DFT-HSE06 run on RbScSbH (P3m1, No. 156) finished: calculated lowest direct bandgap = 2.477 eV
DFT (LDA) run on InAlSb2 (R3m) finished: calculated lowest direct bandgap = 0.452 eV
rMS-RPBEl run on PdV2O6 (P-1), on the lattice of CuV2O6 finished: calculated lowest direct bandgap = 1.121 eV
TASK run on K2CdSnS4 (I-42m, No. 121), +1% biaxial strain in the (110) plane finished: calculated lowest direct bandgap = 3.559 eV